Calculated properties

Calculations on gaseous TiF2Cl2 (name: dichlorodifluorotitanium) with binary-encounter-Bethe (BEB) theory on G0W0 levels//ωB97X-D3(BJ) (remark: not checked against measurements) yield a peak electron-impact total ionization cross section (TICS) of 11.7 Å² and a peak position of the electron-impact ionization cross section of 86 eV.